Computed values

Task: estimate the ωB97M-V//ωB97X-D3(BJ) result for gaseous Mo(OHCH2O)(OH)I2 (remark: the singlet is spin-contaminated, so the true gap may be twice this).
Answer: ΔEST (singlet minus triplet) 38.7 kJ/mol

Q: What does HSE06 ΔSCF on r²SCAN+rVV10 geometries give for a C atom (in C7H7O; bonded to H and 2 C; one of 5 alike) of reacted benzaldehyde (turned into C7H7O (with H from the slab, on Si)) on hydrogen-passivated Si(100)-2×1 surface with a single H on every dimer atom (at a coverage of 0.85/nm²) (remark: not checked against measurements; other products may be lower)?
A: The core-level C 1s binding-energy shift (relative to C bonded to H and 2 C in gaseous benzaldehyde, 1.39 and 1.39 Å from its heavy neighbours) is -1.71 eV.

Task: estimate the r²SCAN+rVV10//rev-vdW-DF2 result for Ru(acac)2(CO)2 adsorbed on Ru(0001) precovered with 5.0 H per nm² (1.59 nm² cell, acac: acetylacetonate) (remark: the same calculation in rev-vdW-DF2 missed its lab check on clean surfaces; the search may have missed a lower arrangement of the layer).
Answer: E_ads (negative if bound) -3.43 eV and ΔΔE_ads vs. clean surface (positive = weaker binding) 0.27 eV

Q: What does r2SCAN meta-GGA give for an O atom (bonded to 1 In and 2 Ga; to 2 In and 2 Ga without the defect; 2.87 Å from the defect) at an O vacancy holding one H (charge +1; as H on metal; the missing O was bonded to 1 In, 1 Ga and 2 Zn; nearest metals Zn at 2.0 Å, Zn at 2.0 Å, Ga at 2.2 Å, In at 2.9 Å and Zn at 3.1 Å) in amorphous In-Ga-Zn oxide (In:Ga:Zn = 2:1:2) (remark: not checked against measurements; a learned potential made the glass; includes a lasting rearrangement of the glass; without the cell's charged background, about 0.2 eV higher per unit of positive charge; with the core hole its sign may differ)?
A: The initial-state oxygen 1s core-electron binding energy minus its mean value in the film without defects is -0.18 eV and the change in the atom's initial-state O 1s binding energy on introducing the defect is -0.09 eV.

Task: estimate the r2SCAN meta-GGA result for the niobium phosphide NbP in No. 109 (remark: not checked against measurements).
Answer: area-normalized bulk ballistic conductance G_bal/A along [111̄] at 300 K 0.0354 ×10¹⁵ S/m²

Task: estimate the DFT (PBEsol) result for wurtzite AlN doped with Ca on 18.8% of cation sites and charge-compensated by vacancies on 6.25% of the N sites (stress-free, Al₃₉Ca₉N₄₅ SQS supercell, one configuration) (remark: the same calculation in r2SCAN+rVV10 missed its lab check).
Answer: electromechanical coupling coefficient k_t² 6.2 %

Task: estimate the r²SCAN+rVV10 result for a 3-atom Co cluster on bare monoclinic HfO2(-111) (lowest form found, unreacted with the surface) (remark: this method missed its lab check; rests on an intact structure that is metastable against reacting with the surface).
Answer: binding energy per atom relative to isolated adatoms (positive = bound) 0.90 eV and detachment energy of one atom to an isolated adatom 1.38 eV

Q: What does PBEsol ΔSCF on r²SCAN+rVV10 geometries give for a Hf atom (bonded to 4 N, and to 2 O of the surface) of intact adsorbed Hf(NMe2)4 on Mo(110), with half a layer of O in threefold hollows (2×1) (coverage 0.89 per nm²) (remark: not checked against measurements; partly dissociated, with a bond stretched by over 18%; at best metastable, as a reacted form is lower; less sure for a transition metal in a compound)?
A: The core-level Hf 4f7/2 binding-energy shift (relative to Hf bonded to 4 N in gaseous Hf(NMe2)4, after adding the adsorbate-free surface's work function) is 0.81 eV.